DFT results

Crystal; Space group; Case; Theory; Remark; ΔE_sub [eV]
AlAu6MgBa2; R-3m, #166; substitutional Eu on the Ba site, site fraction 1/6; r²SCAN; doubtful: it includes the strain energy of another functional's geometry; 0.46
ZrSn3S6Se2; P3m1; As substituting for S (site 4 of 6), 1 in 18; LDA; doubtful: it includes the strain energy of another functional's geometry; 2.13
NbTiSi; P31m, #157; substitutional Mo on the Ti site, site fraction 1/9; optB88-vdW; doubtful: it includes the strain energy of another functional's geometry; 0.93
In3Pt2Ca3; P31m, #157; substitutional Ir on the Pt site, site fraction 1/6; HSE; -; 1.41
CuAgZr; P-6m2, #187; substitutional Sc on the Zr site, site fraction 1/12; r²SCAN+SOC; doubtful: it includes the strain energy of another functional's geometry; -0.04
MnMgLi2F6; R3, #146; substitutional Pt on the Li site (site 1 of 2), site fraction 1/8; r²SCAN+rVV10; -; 8.66
YLa2Mg; C2/m, #12; substitutional Sn on the Mg site, site fraction 1/8; r²SCAN+SOC; doubtful: it includes the strain energy of another functional's geometry; -1.57
ZnCu6Pd; P-6m2, #187; substitutional Sn on the Zn site, site fraction 1/6; optB88-vdW; doubtful: it includes the strain energy of another functional's geometry; 0.75
In2Ga6Se7S; -; Te substituting for Se (site 1 of 7) in a sheet, 1 in 14; r²SCAN; -; 0.57
IrCaO4; P2_1/c, #14; substitutional Os on the Ir site, site fraction 1/4; r²SCAN; doubtful: two programs disagree under PBEsol; -1.96
β-molybdenum diboride; -; substitutional Zr on the Mo site, site fraction 1/8; AM05; doubtful: it includes the strain energy of another functional's geometry; -0.42
WNb3HfC5; R3m, #160; substitutional vanadium on the Hf site, site fraction 1/4; r²SCAN-L; doubtful: it includes the strain energy of another functional's geometry; 1.66